Simulation summary

Q: What does DFT-HSE06 give for a (100) film of Ag4Al3 (about 11 Å thick ({211} on the underlying cubic axes), with Li for the outermost Ag)?
A: The work function is 2.87 eV.

Q: What does HSE03 give for a (111)-oriented tricopper silicide surface in #221 (slab thickness = 10.4 Å)?
A: The work function is 4.78 eV.